First-principles data

We ran harmonic transition-state theory on RPBE//rev-vdW-DF2 on NH3* → NH2* + H* on acac-precovered Mo(110) (2.3 acac/nm²) (1.75 nm² cell, acac: acetylacetonate) (remark: the layer has a lower arrangement that the search missed; any barrier to entering the layer is left out) and found that its log10 of the reaction probability per collision from the gas (300 °C, if the layer doesn't block it) is -7.1.

When O vacancy near the amorphous ZrO2/amorphous Al2O3 interface (5.4 Å into the amorphous ZrO2 from interface 1, total charge 0, reaction: the O vacancy + H2 → 2 H on its cations) is calculated with RPBE (remark: one path at one site in one model; the start was held apart, and is no minimum; the H2 is bound to the site; not checked against measurements), the energy of the initial state relative to the neutral site alone and H2 in the gas is 0.42 eV.

When a C atom (in C2H6N; bonded to 3 H and N; one of 2 alike) of the adsorbed product of the step Sn(NMe2)4 → Sn(NMe2)3* + NMe2* on bare monoclinic HfO2(-111) (coverage 0.76 per nm²) is calculated with r²SCAN on r²SCAN+rVV10 geometries (remark: the product may have lower forms), the Bader charge of C (ground state) is 0.42 e, the Bader charge of C (with the core hole, counting its charge) is -0.73 e, the adsorbate's gain of Bader electrons with the core hole (which overstates the charge transfer) is 0.19 and the range of the initial-state C 1s shifts over the like atoms (highest less lowest) is 0.29 eV.

When CH3N(CH2)CH2CH(CH3)O* → CH3NCH2CH(CH3)O* + CH2* on the Al/Cu-terminated θ-CuAl2(101) surface is calculated with rev-vdW-DF2 (remark: not checked against measurements; the surface itself rearranges), the reaction energy (each species adsorbed separately) is -0.29 eV.